Computed values

| compound | case | theory | remark | result |
|---|---|---|---|---|
| thermal atomic layer deposition of molybdenum on the Mo(321) surface using CpMo(CO)2(η³-C3H5) followed by O3 and then H2 | doses: 10 Pa for 2 s then 100 Pa for 10 s then 100 Pa for 10 s, with 5 s purges | a mean-field microkinetic model on r2SCAN+rVV10//rev-vdW-DF2 (worse than guessing on published processes) | this model missed its lab check; every site acts as a step edge in the model; the precursor already loosens a ligand as it lands; the model has no sink for the precursor's carbon, so any that stays limits growth; saturation is unsure, as dense layers rebuild the surface; self-limited growth | net Mo growth per cycle (400 °C) 2.6 atoms/nm² |
| thermal ALD MoSi2 from Mo(CO)6 + Si3H8 (in that order) on Mo/Si-terminated tetragonal MoSi2(110) | doses: 10 Pa for 2 s then 100 Pa for 10 s, with 5 s purges | a mean-field microkinetic model on rev-vdW-DF2 (worse than guessing on published processes) | this model missed its lab check; growth from the precursor alone may be false; the model has no sink for the precursor's carbon, so any that stays limits growth; no growth of MoSi2, with solid SiC favoured; that may be false, as this functional puts deposition too far uphill | net Mo growth per cycle (100 °C) 0.00 atoms/nm²; net Si growth per cycle (100 °C) 0.00 atoms/nm² |